Calculated properties

Within r²SCAN+D4, yttrium oxybromide [P4/nmm] is found to have a density-of-states mass of the electrons of 0.77 mₑ, an electrons' least distance to the next band, among the states near their edge of 0.27 eV, an electron mass in the lightest direction of 0.57 mₑ, an electron mass in the heaviest direction of 1.37 mₑ, an electrons' distance to the next band at their edge of 0.30 eV and a density-of-states mass of the holes of 1.73 mₑ.